Crystal	System	Method	Remark	Ea(vacancy hop) − Ea(Zr self-hop), from barrier difference minus vacancy binding [eV]
Bi on Zr's site in amorphous Zr41Si11N48	mean over sites	PBEsol on r²SCAN geometries	not checked against measurements; a learned potential made the glass; some hops end in hardly any well; some hops differ from the host atom's; sites were chosen for an easy hop of the host's atom	-0.97